AM05 predicts that MoWPt10 (C2/m) (remark: doubtful: it includes the strain energy of another functional's geometry) has an excess enthalpy over a mechanical mixture of Cmmm WPt5 and Cmmm MoPt5 of -0.369 meV per atom.